{"formula": "loss of one H atom from adsorbed (CH3)2NNH2 to the Ru(0001) surface, leaving CH3N(CH2)NH2* and H*, at a CH3 precoverage of 5.9 per nm²", "case": "A = 1.02 nm²", "xc": "RPBE//rev-vdW-DF2", "remark": "any barrier to entering the layer is left out", "energy of the transition state relative to the gas-phase reactant [eV]": 1.19}
{"formula": "Mo((CH3)3CN)2Cl2* → Mo((CH3)3CN)2Cl* + Cl* on Mo(110) with 11.4 O nm⁻² preadsorbed", "case": "A = 1.75 nm²", "xc": "rev-vdW-DF2", "remark": "this method missed its lab check on clean surfaces' barriers; the layer has a lower arrangement that the search missed; the barrier may be too high, as the path starts above the reactants' lowest state; the layer rearranges into a higher form than its reference, and a lower one may exist", "energy of the transition state relative to the gas-phase reactant [eV]": -1.17}